DFT results

Calculations on the surface reaction CH3OH(ads) → CH2OH(ads) + H(ads) on the Mo/N-terminated (001) plane of β-Mo2N with harmonic transition-state theory on RPBE//rev-vdW-DF2 yield a log10 of the forward rate constant in s⁻¹ at 200 °C of 2.1, a log10 of the forward rate constant in s⁻¹ at 300 °C of 3.8, a log10 of the forward rate constant in s⁻¹ at 400 °C of 5.0 and a reactive sticking coefficient at 300 °C (log10) of -10.0.
Calculations on the decomposition of surface-bound NH2N to surface-bound NH2 and nitrogen adatom on Ir(111) with harmonic transition-state theory on rev-vdW-DF2 (remark: this method missed its lab check on barriers) yield a log10 of the forward rate constant in s⁻¹ at 200 °C of 7.0, a log10 of the forward rate constant in s⁻¹ at 300 °C of 8.0, a log10 of the forward rate constant in s⁻¹ at 400 °C of 8.7 and a lg(k_rev/s⁻¹) at 300 °C, site-normalised, unit coverages of -0.8.
With harmonic transition-state theory on rev-vdW-DF2, we obtain for CH4* → CH3* + H* on C49 TiSi2(021) (Si-terminated, a < c < b setting) (remark: this method missed its lab check on barriers; the barrier may be too low, as DFT didn't follow the whole path) a log10 of the forward rate constant in s⁻¹ at 200 °C of -4.2, a log10 of the forward rate constant in s⁻¹ at 300 °C of -1.8, a log10 of the forward rate constant in s⁻¹ at 400 °C of -0.1, a lg(k_rev/s⁻¹) at 300 °C, site-normalised, unit coverages of -4.2 and a reactive sticking coefficient at 300 °C (log10) of -13.4.
With harmonic transition-state theory on rev-vdW-DF2, we obtain for the reaction H2O* → OH* + H* on Ru(0001) precovered with 11.8 O per nm² (1.02 nm² cell) (remark: this method missed its lab check on clean surfaces' barriers; the layer rearranges into a higher form than its reference, and a lower one may exist) a log10 of the forward rate constant in s⁻¹ at 200 °C of 1.2, a log10 of the forward rate constant in s⁻¹ at 300 °C of 3.2 and a log10 of the forward rate constant in s⁻¹ at 400 °C of 4.7.
Calculations on the reaction TaBr5* + AlH3* → AlH3Br* + TaBr4* on the Al-terminated Al3Ta(110) surface with harmonic transition-state theory on optB88-vdW//rev-vdW-DF2 (remark: the same calculation in rev-vdW-DF2 missed its lab check on barriers) yield a log10 of the forward rate coefficient in s⁻¹ per surface site at 200 °C, for unit coverages of the reactants of 3.6, a log10 of the forward rate coefficient in s⁻¹ per surface site at 300 °C, for unit coverages of the reactants of 5.2, a log10 of the forward rate coefficient in s⁻¹ per surface site at 400 °C, for unit coverages of the reactants of 6.4 and a lg(k_rev/s⁻¹) at 300 °C, site-normalised, unit coverages of -4.1.
Calculations on the decomposition of surface-bound CH3C(O)N to surface-bound CH3CO and nitrogen adatom on Co(0001) with harmonic transition-state theory on optB88-vdW//rev-vdW-DF2 (remark: the same calculation in rev-vdW-DF2 missed its lab check on barriers) yield a log10 of the forward rate constant in s⁻¹ at 200 °C of 4.0, a log10 of the forward rate constant in s⁻¹ at 300 °C of 5.4, a log10 of the forward rate constant in s⁻¹ at 400 °C of 6.4 and a lg(k_rev/s⁻¹) at 300 °C, site-normalised, unit coverages of 7.3.
With harmonic transition-state theory on r2SCAN+rVV10//rev-vdW-DF2, we obtain for the reaction Rh(acac)(CO)* → Rh(acac)* + CO* on Rh(111) (acac: acetylacetonate) (remark: the same calculation in rev-vdW-DF2 missed its lab check on barriers; the slab's lower magnetic state isn't used) a log10 of the forward rate constant in s⁻¹ at 200 °C of 7.3, a log10 of the forward rate constant in s⁻¹ at 300 °C of 8.4, a log10 of the forward rate constant in s⁻¹ at 400 °C of 9.1 and a lg(k_rev/s⁻¹) at 300 °C, site-normalised, unit coverages of 12.4.
With harmonic transition-state theory on RPBE//rev-vdW-DF2, we obtain for cyclo[CH(SiH2)CHCHCHCH]* → cyclo[CH(SiH)CHCHCHCH]* + H* on Si-terminated RhSi(011) (MnP type, b < a < c) a log10 of the forward rate constant in s⁻¹ at 200 °C of 8.9, a log10 of the forward rate constant in s⁻¹ at 300 °C of 9.7, a log10 of the forward rate constant in s⁻¹ at 400 °C of 10.3 and a lg(k_rev/s⁻¹) at 300 °C, site-normalised, unit coverages of 9.8.
Calculations on the reaction MoO2Br2* → MoO2Br* + Br* on Mo(110) precovered with 5.3 H per nm² (1.12 nm² cell) with harmonic transition-state theory on optB88-vdW//rev-vdW-DF2 (remark: the same calculation in rev-vdW-DF2 missed its lab check on clean surfaces' barriers; it may split as it lands; may be too fast, as any rise to the separated fragments isn't counted) yield a log10 of the forward rate constant in s⁻¹ at 200 °C of 8.2, a log10 of the forward rate constant in s⁻¹ at 300 °C of 8.9 and a log10 of the forward rate constant in s⁻¹ at 400 °C of 9.5.
With harmonic transition-state theory on rev-vdW-DF2, we obtain for the reaction SiCl2I* → SiCl2* + I* on Si-terminated ZrSi2(021) (axes c < a < b) (remark: this method missed its lab check on barriers) a log10 of the forward rate constant in s⁻¹ at 200 °C of 12.0, a log10 of the forward rate constant in s⁻¹ at 300 °C of 12.1, a log10 of the forward rate constant in s⁻¹ at 400 °C of 12.2 and a lg(k_rev/s⁻¹) at 300 °C, site-normalised, unit coverages of 4.1.
With harmonic transition-state theory on r2SCAN+rVV10//rev-vdW-DF2, we obtain for the reaction MoF5* + Si* → MoF4* + SiF* on Si-terminated Mo3Si(110) (remark: the same calculation in rev-vdW-DF2 missed its lab check on barriers; the path may rise further; only an estimate, as no saddle converged) a log10 of the forward rate coefficient in s⁻¹ per surface site at 200 °C, for unit coverages of the reactants of 2.0, a log10 of the forward rate coefficient in s⁻¹ per surface site at 300 °C, for unit coverages of the reactants of 3.9 and a log10 of the forward rate coefficient in s⁻¹ per surface site at 400 °C, for unit coverages of the reactants of 5.2.
With harmonic transition-state theory on rev-vdW-DF2, we obtain for the reaction Al(CH3CH(CH2)CH3)3* + Ti(N(CH3)2)2Cl2* → Al(CH3CH(CH2)CH3)3Cl* + Ti(N(CH3)2)2Cl* on Al-terminated γ-TiAl(110) (remark: this method missed its lab check on barriers) a log10 of the forward rate coefficient in s⁻¹ per surface site at 200 °C, for unit coverages of the reactants of 8.8, a log10 of the forward rate coefficient in s⁻¹ per surface site at 300 °C, for unit coverages of the reactants of 9.7, a log10 of the forward rate coefficient in s⁻¹ per surface site at 400 °C, for unit coverages of the reactants of 10.4 and a lg(k_rev/s⁻¹) at 300 °C, site-normalised, unit coverages of 7.6.
With harmonic transition-state theory on rev-vdW-DF2, we obtain for the elementary step RhI* → Rh* + I* on the (110) surface of RhAl with mixed Al/Rh termination (remark: this method missed its lab check on barriers) a log10 of the forward rate constant in s⁻¹ at 200 °C of 8.4, a log10 of the forward rate constant in s⁻¹ at 300 °C of 9.1, a log10 of the forward rate constant in s⁻¹ at 400 °C of 9.6 and a lg(k_rev/s⁻¹) at 300 °C, site-normalised, unit coverages of 10.1.
Calculations on the reaction SiI3CH3* → SiI2CH3* + I* on Si-terminated NbSi2(10-12) with harmonic transition-state theory on RPBE//rev-vdW-DF2 (remark: an adsorbed state has a lower form, perhaps behind a barrier; the reactant is unbound in this method, so this means little) yield a log10 of the forward rate constant in s⁻¹ at 200 °C of 9.3, a log10 of the forward rate constant in s⁻¹ at 300 °C of 9.9 and a log10 of the forward rate constant in s⁻¹ at 400 °C of 10.3.
Calculations on CH3CHC(a) → CH2CHC(a) + H(a) on the (110) face of CsCl-prototype RuSi terminated by both Ru and Si with harmonic transition-state theory on r2SCAN+rVV10//rev-vdW-DF2 (remark: the same calculation in rev-vdW-DF2 missed its lab check on barriers) yield a log10 of the forward rate constant in s⁻¹ at 200 °C of -1.3, a log10 of the forward rate constant in s⁻¹ at 300 °C of 1.2, a log10 of the forward rate constant in s⁻¹ at 400 °C of 3.0 and a lg(k_rev/s⁻¹) at 300 °C, site-normalised, unit coverages of 3.7.
Calculations on cleavage of iodine from surface-bound SiI3N(CH3)2, with SiI2N(CH3)2 and I both staying adsorbed, on TaSi2(10-12) terminated by silicon with harmonic transition-state theory on optB88-vdW//rev-vdW-DF2 (remark: the same calculation in rev-vdW-DF2 missed its lab check on barriers) yield a log10 of the forward rate constant in s⁻¹ at 200 °C of 10.6, a log10 of the forward rate constant in s⁻¹ at 300 °C of 10.8, a log10 of the forward rate constant in s⁻¹ at 400 °C of 11.0 and a reactive sticking coefficient at 300 °C (log10) of -0.2.
With harmonic transition-state theory on r2SCAN+rVV10//rev-vdW-DF2, we obtain for NH3* + O* → NH2* + OH* on the Si-terminated (10-11) surface of hexagonal MoSi2 (remark: the same calculation in rev-vdW-DF2 missed its lab check on barriers; a lower minimum lies just before the saddle) a log10 of the forward rate coefficient in s⁻¹ per surface site at 200 °C, for unit coverages of the reactants of 13.0, a log10 of the forward rate coefficient in s⁻¹ per surface site at 300 °C, for unit coverages of the reactants of 13.1 and a log10 of the forward rate coefficient in s⁻¹ per surface site at 400 °C, for unit coverages of the reactants of 13.1.
With harmonic transition-state theory on r2SCAN+rVV10//rev-vdW-DF2, we obtain for the reaction NO* → N* + O* on Al/Co-terminated CoAl(110) (remark: the same calculation in rev-vdW-DF2 missed its lab check on barriers; the slab's lower magnetic state isn't used) a log10 of the forward rate constant in s⁻¹ at 200 °C of 10.0, a log10 of the forward rate constant in s⁻¹ at 300 °C of 10.4, a log10 of the forward rate constant in s⁻¹ at 400 °C of 10.7 and a lg(k_rev/s⁻¹) at 300 °C, site-normalised, unit coverages of -11.3.
Calculations on the reaction SiH* → H* + Si* on Co/Si-terminated CoSi(100) with harmonic transition-state theory on RPBE//rev-vdW-DF2 yield a log10 of the forward rate constant in s⁻¹ at 200 °C of 12.9, a log10 of the forward rate constant in s⁻¹ at 300 °C of 12.9, a log10 of the forward rate constant in s⁻¹ at 400 °C of 12.9 and a lg(k_rev/s⁻¹) at 300 °C, site-normalised, unit coverages of 12.8.
Calculations on the reaction Al(C2H5)Cl2* → Al(C2H5)Cl* + Cl* on Al/Ni-terminated NiAl(110) with harmonic transition-state theory on optB88-vdW//rev-vdW-DF2 (remark: the same calculation in rev-vdW-DF2 missed its lab check on barriers; the saddle has no imaginary mode on a rigid slab) yield a log10 of the forward rate constant in s⁻¹ at 200 °C of 8.2, a log10 of the forward rate constant in s⁻¹ at 300 °C of 9.0, a log10 of the forward rate constant in s⁻¹ at 400 °C of 9.5, a lg(k_rev/s⁻¹) at 300 °C, site-normalised, unit coverages of 12.1 and a reactive sticking coefficient at 300 °C (log10) of 0.0.
Calculations on the reaction TiI4* + AlH3* → AlH3I* + TiI3* on the Al-terminated Al3Ti(110) surface with harmonic transition-state theory on RPBE//rev-vdW-DF2 (remark: no saddle was found on the path) yield a log10 of the forward rate coefficient in s⁻¹ per surface site at 200 °C, for unit coverages of the reactants of 6.1, a log10 of the forward rate coefficient in s⁻¹ per surface site at 300 °C, for unit coverages of the reactants of 7.5, a log10 of the forward rate coefficient in s⁻¹ per surface site at 400 °C, for unit coverages of the reactants of 8.5 and a lg(k_rev/s⁻¹) at 300 °C, site-normalised, unit coverages of 5.7.
Calculations on splitting of Ti(NH3)Cl4* into TiCl4* + NH3* on the mixed nitrogen/titanium-terminated TiN(100) surface with harmonic transition-state theory on RPBE//rev-vdW-DF2 (remark: only an estimate, as no saddle converged) yield a log10 of the forward rate constant in s⁻¹ at 200 °C of 8.5, a log10 of the forward rate constant in s⁻¹ at 300 °C of 9.6 and a log10 of the forward rate constant in s⁻¹ at 400 °C of 10.3.
With harmonic transition-state theory on optB88-vdW//rev-vdW-DF2, we obtain for the reaction Cu(P(CH3)3)(acac)* → Cu(acac)* + P(CH3)3* on Al-terminated θ-CuAl2(001) (acac: acetylacetonate) (remark: the same calculation in rev-vdW-DF2 missed its lab check on barriers; a bond is so stretched that an adsorbate may be little more than its pieces; the barrier may be far too high, as the path may not begin at the reactant's lowest pose) a log10 of the forward rate constant in s⁻¹ at 200 °C of 6.2, a log10 of the forward rate constant in s⁻¹ at 300 °C of 7.3 and a log10 of the forward rate constant in s⁻¹ at 400 °C of 8.0.
Calculations on the decomposition of surface-bound CHNH2 to surface-bound CHNH and hydrogen adatom on W(110) with harmonic transition-state theory on r2SCAN+rVV10//rev-vdW-DF2 (remark: the same calculation in rev-vdW-DF2 missed its lab check on barriers) yield a log10 of the forward rate constant in s⁻¹ at 200 °C of 6.6, a log10 of the forward rate constant in s⁻¹ at 300 °C of 7.8, a log10 of the forward rate constant in s⁻¹ at 400 °C of 8.6 and a lg(k_rev/s⁻¹) at 300 °C, site-normalised, unit coverages of -5.6.